According to PBEsol + Kubo-Greenwood, a random distribution of silicon vacancies in CoSi₂ (space group Fm3̄m, No. 225) (5.8 per 100 lattice sites, or 9% of the Si sites, atoms at rest, averaged over directions) (remark: not checked against measurements) has a residual resistivity ρ0 of 111 μΩ cm and a residual electrical resistivity normalized by defect concentration of 19 μΩ cm per % of sites.
At the scalar-relativistic r2SCAN level, a neutral Ag atom interacting with a neutral Os atom in vacuum (lowest electronic state found, positive if the Os end is positive) shows a dipole moment at R = 0.4 Å of -0.84 D, a dipole moment at R = 0.45 Å of 1.12 D, a dipole moment at R = 0.5 Å of -0.14 D, a dipole moment at R = 0.6 Å of 0.47 D, a dipole moment at R = 0.7 Å of 1.40 D and a dipole moment at R = 0.8 Å of 0.92 D.
According to r2SCAN-D4//ωB97X-D3(BJ), the gas-phase ion-pair formation e⁻ + W(NtBu)2(NMe2) → W(NtBu)(NMe2)⁻ + NtBu⁺ (rearranged) + e⁻ (remark: not checked against measurements; a ground state's spin is unsure) has a thermodynamic threshold (T = 0 K) of 10.84 eV.
According to r2SCAN+rVV10//rev-vdW-DF2, Ni(NO) adsorbed on δ-Ni₂Si(100) (b < a < c setting) with Ni termination (remark: the same calculation in rev-vdW-DF2 missed its lab check) has a reaction energy to form it from solid nickel and gaseous NH₃, H₂O and H₂ of 2.35 eV.
At the ωB97X-D3(BJ) level, gaseous WF4⁻ (doublet, anion of: tungsten tetrafluoride) shows a ZPVE of 0.191 eV, a min. harmonic vib. freq. of 125 cm-1 and a highest harmonic vibrational frequency of 646 cm-1.
According to r2SCAN-D4/SMD//B3LYP-D4, aqueous Si-N bond rupture in the Si(OSiH₃)₂(NH₂)-NHSiH₃ cluster model of Si oxynitride with OH⁻ as the etching species (3 further explicit waters, etchant at 1 mol/L, associative path) (remark: this method missed its lab check; the change with temperature is unreliable; probably overstates the barrier, as another protonated group would leave first; ωB97M-V's Si-N barriers are far below those from measured etch rates) has a decadic logarithm of the Eyring–Polanyi rate per bond in s⁻¹ at 80 °C with etchant at 1 mol dm⁻³ of 4.6.
At the r2SCAN+rVV10 level, a substrate-free HfO₂ film 2 cation layers thick, cut parallel to the (001) plane of the tetragonal P42/nmc crystal (indexed on a 3.6 × 3.6 × 5.2 Å cell, in-plane lattice relaxed, with areas as cut, bare, held to its symmetry) (remark: not checked against measurements; keeps its phase only while its symmetry is held) shows a vertical distance from cation layer 1 to cation layer 2, counted from the surface and averaged over the upper and lower faces of 2.389 Å.
At the CCSD(T)//PBE0-D3(BJ) level, the gas-phase reaction Ir(allyl)(chd) + NH3 → Ir(NH2)(chd) + propene (chd: 1,3-cyclohexadiene) (remark: not checked against measurements) shows an enthalpy change of the reaction at 298 K of 42.5 kJ/mol.